First-principles data

A substitutional Cd impurity in fcc In (substitution level 1/27) was studied in PBEsol, where its ΔE_sub equals 0.15 eV. Zn substituting for Ga in Al3GaAs4 (P-43m) (1 in 4) was studied in PBE+D3(BJ) (remark: doubtful: it includes the strain energy of another functional's geometry), where its ΔE_sub equals 0.90 eV.